Computed values

formula; symmetry; method; result
Rb₂SmTmO₄ (rubidium samarium thulium oxide); P2/m, no. 10; r²SCAN; "effective hole mass along a direction 14° from the a axis 1.7 m_e; hole effective mass along [010] 2.4 m_e; mh at 14° to the (001) plane normal 3.9 m_e"
C8H2Cu2N12O; C2/c; r2SCAN+rVV10; hole effective mass along the c axis 1.3 m_e
C₆H₁₁BrN₂O; P1̄, no. 2; r2SCAN+rVV10; "hole effective mass at 21° from [101] 2.6 m_e; hole effective mass at 10° from [101̄] 4.4 m_e; effective mass of holes at 2° to the ac-plane normal 21 m_e"
C₁₀H₇BrN₂; P2₁/c, no. 14; r2SCAN+rVV10; "hole effective mass at 9° from [101̄] 11 m_e; effective mass of holes in the [101] direction 20 m_e"
Ta₂Cs₃AsS₁₁; P2₁/c, no. 14; r2SCAN+rVV10; "effective hole mass along a direction tilted 12° from the normal to the b–c plane 4.2 m_e; hole effective mass along [010] 7.0 m_e; mh at 12° to [001] 18 m_e"
Ca₂NpS₄ (calcium neptunium sulfide); Pbam, no. 55; r²SCAN; "hole effective mass along [010] 1.4 m_e; a-axis hole mass mh,a 2.5 m_e; hole effective mass along the c axis 3.3 m_e"
CsTlF₂ (cesium thallium fluoride); C2/m, no. 12; r²SCAN; "hole effective mass along [010] 0.88 m_e; hole effective mass at 10° from [101̄] 2.4 m_e; mh at 29° to the (001) plane normal 9.7 m_e"
C17H13BrN4O2; P-1; r2SCAN+rVV10; "effective hole mass along a direction 10 degrees from the crystallographic b axis 4.9 m_e; mh at 13° to [001] 8.0 m_e"